Compound, Symmetry, System, Method, Result
Cd4GeSiO8, P2/m, "under biaxial strain of +2.4% in the (010) plane, other dimensions fixed", evGW0@r2SCAN, calculated smallest valence-to-conduction band gap at the same k-point 1.730 eV
KInI3, R3, -, PBEsol, "C13 11.72 GPa; C33 14.99 GPa; C44 7.48 GPa; VRH Poisson's ratio 0.347; longitudinal sound speed in the polycrystalline material 2.235 km s⁻¹; speed of sound (shear waves, polycrystal) 1.083 km s⁻¹"
Ni2ZrSnO6, R3, spins ferromagnetic, r2SCAN, formation energy from the elements -2.14 eV atom⁻¹
FeTa2TeS5, Cm, -, MGGAC, magnetic moment 0.26 Bohr magnetons per atom